Computed values

Crystal, Symmetry, Case, Functional, Result
La2Al, Pnma, -, r²SCAN, interband contribution to ε_2 at 0.5 eV 59; interband contribution to ε_2 at 0.75 eV 47; interband contribution to ε_2 at 1 eV 50; interband contribution to ε_2 at 1.25 eV 38; interband contribution to ε_2 at 1.5 eV 34; interband contribution to ε_2 at 2 eV 26
BaPdPtGe2, I-4m2, -, r²SCAN, occupation n_4s per Ge atom 1.6; normalized first moment of the occupied Ge 4s projected density of states about E_F -8.73 eV; occupation n_4p per Ge atom 3.0; normalized first moment of the occupied Ge 4p projected density of states about E_F -3.22 eV
BaAgZn2, R3m, -, r²SCAN, plasma frequency 5.03 eV; square root of the mean-square Fermi velocity 7.04 ×10⁵ m/s; ρ_0 × λ 15.5 ×10⁻¹⁶ Ω m²; smallest intraband plasma frequency 2.61 eV; highest plasma frequency ω_p in any direction 5.88 eV; product of resistivity and electron mean free path along the most favourable axis 11.9 ×10⁻¹⁶ Ω m²
tetragonal MgZr₂Rh₅B₂, P4/mbm, -, r²SCAN, real permittivity ε′ at 633 nm -0.05; imaginary dielectric function ε_2(633 nm) 22
orthorhombic Ta₃RuN, Cmcm, -, r²SCAN, plasma frequency 3.73 eV; square root of the mean-square Fermi velocity 3.69 ×10⁵ m/s; ρ_0 × λ 14.0 ×10⁻¹⁶ Ω m²; smallest intraband plasma frequency 2.94 eV; highest plasma frequency ω_p in any direction 4.36 eV; product of resistivity and electron mean free path along the most favourable axis 10.8 ×10⁻¹⁶ Ω m²
Ni7SnAs2, I4/mmm, -, r²SCAN, average volume per atom 12.9 Å³/atom
orthorhombic LiAc₄CuO₈, Cmmm, -, r²SCAN, principal EFG component V_zz at the Li site 0.36 ×10²¹ V/m²; electric field gradient asymmetry η at the lithium nucleus 0.01; magnitude of C_Q(Li) 0.346 MHz; highest Li NQR frequency 0.173 MHz; principal EFG component V_zz at the Cu site -10.6 ×10²¹ V/m²; electric field gradient asymmetry η at the copper nucleus 0.00
tetragonal V₂Ru₅GaB₂, P4/mbm, -, r²SCAN, E_form -0.41 eV/atom
tetragonal Ca₁₀Si₆F, I-42m, -, r²SCAN, average volume per atom 25.1 Å³/atom
ScInS2, P63/mmc, -, r²SCAN, mean net atomic charge of Sc from Bader analysis 1.86 e; mean net atomic charge of In from Bader analysis 0.70 e; mean net atomic charge of S from Bader analysis -1.28 e
MgIr2Zn3Ge2, P3m1, -, r²SCAN, principal EFG component V_zz at the Mg site -0.79 ×10²¹ V/m²; electric field gradient asymmetry η at the magnesium nucleus 0.00; magnitude of C_Q(Mg) 3.80 MHz; highest Mg NQR frequency 1.14 MHz
Li5TaO5, C2/c, -, r²SCAN, average electron effective mass 0.78 m0
Zr6PtBi2, P-62m, -, r²SCAN, occupation n_4d per Zr atom 3.1; normalized first moment of the occupied Zr 4d projected density of states about E_F -1.74 eV; occupation n_5d per Pt atom 8.7; normalized first moment of the occupied Pt 5d projected density of states about E_F -4.34 eV; occupation n_6s per Bi atom 1.6; normalized first moment of the occupied Bi 6s projected density of states about E_F -11.79 eV
orthorhombic (NH₄)₂BeF₄, Pnma, -, r2SCAN + SOC, r2SCAN band gap with spin-orbit coupling 7.61 eV
monoclinic LaPt₃Al₆, P2₁/m, -, r²SCAN, mean net atomic charge of La from Bader analysis 1.47 e; mean net atomic charge of Pt from Bader analysis -3.82 e; mean net atomic charge of Al from Bader analysis 1.66 e
triclinic C₁₄H₁₆N₂O, P-1, -, r2SCAN+rVV10, hole mass 25° off [101] 3.8 m0; hole mass 14° off [10−1] 11 m0; hole mass 9° off the (010) normal 26 m0
trigonal V₂CTe₂, P-3m1, -, r2SCAN+rVV10, closest V–C contact distance 2.12 Å; closest V–Te contact distance 2.70 Å
triclinic Cs₂H₂SiP₄O₁₄, P-1, -, r²SCAN, E_form -2.32 eV/atom
EuCu2SiS4, I-42m, 151Eu Mössbauer spectrum, r²SCAN, Eu isomer shift relative to EuF₃ -13.1 mm/s; eQV_zz(Eu) 8.35 mm/s; principal EFG component V_zz at the Eu site 6.64 ×10²¹ V/m²; electric field gradient asymmetry η at the europium nucleus 0.00
BaSrZnAs2, Cmc21, -, r2SCAN+rVV10, bulk modulus K 45 GPa
triclinic C₁₂H₁₂Cl₃NO₂, P-1, -, r2SCAN+rVV10, principal EFG component V_zz at the N site -8.40 ×10²¹ V/m²; electric field gradient asymmetry η at the nitrogen nucleus 0.15; magnitude of C_Q(N) 4.15 MHz; highest N NQR frequency 3.27 MHz
Cu4Au2Zn, I4/mmm, -, r²SCAN, DOS(E_F) (with SOC) 0.27 per eV per atom
rhombohedral CaBi₂S₄, R-3m, -, r2SCAN+rVV10, E_form -1.00 eV/atom
orthorhombic CuMnIrS₄, Imma, 193Ir Mössbauer effect, r²SCAN, "δ_IS (Ir, rel. to Ir metal) -0.71 mm/s"
orthorhombic ScGa, Cmmm, -, r²SCAN, perceptual lightness L* 76; CIE 1976 a* coordinate -1; CIE 1976 b* coordinate -3; chroma C* 3
orthorhombic Y₂SiP, Cmcm, -, r²SCAN, first-neighbor distance r(Si–Si) 2.53 Å; closest Y–P contact distance 2.70 Å
Zr10In3Bi3, P-62m, -, r²SCAN, E_form -0.43 eV/atom
ScMoC2, P63/mmc, -, r²SCAN, mean Sc Bader volume 8.8 Å^3; mean Mo Bader volume 11.6 Å^3; mean C Bader volume 11.9 Å^3
cubic BaSrAuZn, F-43m, -, r²SCAN, interband contribution to ε_2 at 3 eV 2.8; interband contribution to ε_2 at 5 eV 4.0
orthorhombic Ba₂PdPtIn₄, Amm2, -, r²SCAN, interband contribution to ε_2 at 0.5 eV 59; interband contribution to ε_2 at 0.75 eV 41; interband contribution to ε_2 at 1 eV 30; interband contribution to ε_2 at 1.25 eV 26; interband contribution to ε_2 at 1.5 eV 19; interband contribution to ε_2 at 2 eV 14
KAuCO3, Ibca, -, r²SCAN, electron DOS mass m_de 1.9 m0; conduction band effective density of states N_c at 300 K 6.8e+19 cm^-3; splitting between the lowest and second-lowest conduction bands 0.17 eV; effective mass of holes 1.2 m0; effective hole mass for density of states calculations 4.0 m0; effective valence band density of states (300 K) 2e+20 cm^-3
orthorhombic Ba₃Au₂Ga₂, Immm, -, r²SCAN, perceptual lightness L* 78; CIE 1976 a* coordinate 1; CIE 1976 b* coordinate 7; chroma C* 7